{"compound": "InGaZnO4 (amorphous)", "system": "13 O atoms (those within 4 Å of the defect) at interstitial H (charge -1; as H on metal; nearest metals Zn at 1.7 Å, Zn at 1.8 Å, Ga at 3.0 Å, Ga at 3.0 Å and Zn at 3.2 Å)", "method": "DFT-r2SCAN", "remark": "not checked against measurements; a learned potential made the glass; usually not the lowest form at this charge; without the cell's charged background, about 0.2 eV higher per unit of positive charge", "mean initial-state chemical shift in O 1s binding energy with respect to the same sites in the defect-free host [eV]": -0.15}